Computed values

reaction COH* → OH* + C* on Al/Cu-terminated η2-CuAl(001) (axes b < c < a) by optB88-vdW//rev-vdW-DF2 (remark: not checked against measurements) => ΔE of reaction with adsorbates at infinite separation -1.69 eV